Simulation summary

A surface Si atom (bonded to 3 O, and to O of the adsorbate; 1.5 Å below the adsorbate-free surface's top heavy atom) beside reacted MeSO3H (split into CH3O3S (on Si) and H (on O)) on dried amorphous SiO2, with strained, exposed Si and 1.4 free OH per nm² (coverage 0.69 per nm²) was studied in PBEsol ΔSCF on r²SCAN+rVV10 geometries (remark: its lab check passed, but had no case like this; one small patch, and a learned potential made the glass; the surface is metastable, as it has a lower form; other products may be lower), where its Si 2p3/2 core ionization energy (relative to the vacuum level of the surface with no adsorbate, calibrated using one experimental peak) equals 109.10 eV and its Si 2p3/2 binding energy shift relative to the substrate peak equals 0.53 eV. A surface Si atom (bonded to 2 Si, and to 2 F of the adsorbate; 1.1 Å above the adsorbate-free surface's top heavy atom) beside reacted SF4 (split into F2S (on Si) and 2 × F (on Si)) on H-covered Si(100)-p(2×1) with all dimers doubly occupied (one H per dimer Si) (θ = 0.85 nm⁻²) was studied in PBEsol ΔSCF on r²SCAN+rVV10 geometries (remark: its lab check passed, but had no case like this; other products may be lower), where its Si 2p3/2 core ionization energy (relative to the vacuum level of the surface with no adsorbate, calibrated using one experimental peak) equals 106.06 eV and its Si 2p3/2 binding energy shift relative to the substrate peak equals 2.07 eV.